GeN8Si2Zr3 (space group Pm, #6)
functional: PET-OMAD-S (machine-learned potential)
volume: 13.5 Å³ per atom

TiPtS4 (titanium platinum sulfide) (space group P2/m, #10), at p = 4.5 GPa
functional: PBE+rVV10L
volume: 17.4 Å³ per atom